DFT results

formula; symmetry; functional; volume [Å³/atom]
trigonal Hf1 N3 Ti2; P-3m1; MACE-MPA-0 (machine-learned potential); 10.3
orthorhombic Ge6 Nb1 Ta2; C222; MACE-MPA-0 (machine-learned potential); 16.2